Q: What does r²SCAN give for D1a WNi4 (ε_[110] = +2.4%, uniaxial)?
A: The mean density of states in a window of roughly ±0.2 eV centred on E_F is 0.847 states/eV per atom, the energy difference ΔE with respect to the unstrained lattice is 4.398 meV/atom and the σ_uniaxial (tensile > 0) is 5.406 GPa.

Q: What does r²SCAN give for Ga5N2PAs2 (R3m, #160) (-0.8% (0001) biaxial strain)?
A: The mean density of states in a window of roughly ±0.2 eV centred on E_F is 0.055 states/eV per atom, the energy difference ΔE with respect to the unstrained lattice is 1.487 meV/atom and the mean in-plane stress (negative in compression) is -1.674 GPa.